lutetium niobate in P21 by r2SCAN -> electron effective mass 1.82 m0
Cd4Mn2S3Se3 in P3m1 by PBEsol+U -> electron effective mass 0.09 m0
Zn4SSe2Te in Pmm2, +1% uniaxial strain along [100] by PBEsol -> electron effective mass 0.10 m0
HfZr2S6 in P-3m1, +1.5% shear strain between [1-100] and [11-20] by r²SCAN+D3(BJ) (remark: doubtful) -> electron effective mass 0.66 m0
HInO2 in Pa-3 by PBEsol -> electron effective mass 0.20 m0
Sn2OF2 in C2/m, -1% biaxial strain in the (001) plane by r²SCAN+rVV10 -> electron effective mass 0.56 m0
ordered Ge0.5Si0.5S2 in I-4 by LDA -> electron effective mass 0.77 m0
Mg3Y2As4 in P-43m by PBEsol -> electron effective mass 0.43 m0
KLi2AuO2 in P1 by PBE -> electron effective mass 1.11 m0
theta-alumina, +1.5% shear strain between [010] and [100] by PBEsol -> electron effective mass 0.38 m0
Cu2GaAlO4 in P-3m1 by r2SCAN -> electron effective mass 0.57 m0
W3MoSe8 in Pmm2, at 1.5 GPa by PBE+D3(BJ) (remark: doubtful) -> electron effective mass 0.68 m0
CaMg3H8 in Immm, at 6 GPa by GLLB-SC -> electron effective mass 0.62 m0
AgBiO2 in P4mm by r2SCAN (remark: doubtful: the gap is so narrow that the bands may be inverted) -> electron effective mass 0.47 m0
Rb2Sn2O3 in R-3m, on the lattice of K2Sn2O3 by PBE -> electron effective mass 0.27 m0
Mg2CdZn2Se5 in Imm2 by r2SCAN -> electron effective mass 0.16 m0
Li2VNbO6 in R-3 by LDA -> electron effective mass 0.55 m0
Sr2HfTiO6 in P4/mmm, at 15 GPa by PBE -> electron effective mass 0.61 m0
beta-lithium phosphate, +2.4% uniaxial strain along [001], other dimensions held by PBE -> electron effective mass 0.61 m0
ordered Mg0.5Zn0.5O in P-4m2, -2.4% biaxial strain in the (110) plane by r2SCAN -> electron effective mass 0.30 m0
LiAgF4 in P21/c, +4.5% uniaxial strain along [100], other dimensions held by PBE+D3(BJ) (remark: doubtful) -> electron effective mass 3.66 m0
silver tetrachlorogallate in C2/m by PBE+D3(BJ) -> electron effective mass 0.49 m0
GeSi2O6 in C222, +1% uniaxial strain along [100] by PBEsol -> electron effective mass 0.54 m0
InGa4AlN6 in Cm, +1% biaxial strain in the (010) plane by PBEsol -> electron effective mass 0.16 m0
WMoS2Se2 in P3m1, +1% biaxial strain in the (0001) plane by LDA (remark: doubtful: the k-points may have missed a band edge, or a crossing of bands) -> electron effective mass 0.54 m0
HgZnS2 in P63mc by TPSS -> electron effective mass 0.08 m0
Na6TaNbO16 in C2 by LDA -> electron effective mass 1.57 m0
CSi2O6 in C2 by LDA -> electron effective mass 0.54 m0
silica in C2/c by GLLB-SC -> electron effective mass 0.58 m0; vs observed: SiO2 (amorphous): electron mass 0.5 m_e (film, tunnelling effective mass, thermally grown thin oxide, Fowler-Nordheim tunnelling)
GaAl6As7 in R3m, +2.25% shear strain between [0001] and [1-100] by PBE -> electron effective mass 0.10 m0
Ti3Pt2NiGe3 in I-4m2 by PBE (remark: doubtful) -> electron effective mass 2.93 m0
Al2YSc3O9 in P3m1 by PBEsol -> electron effective mass 1.24 m0